Computed values

evGW@r2SCAN run on ordered Mg0.25Zn0.75S0.5Se0.5 in #160 finished: calculated band-gap energy = 3.31 eV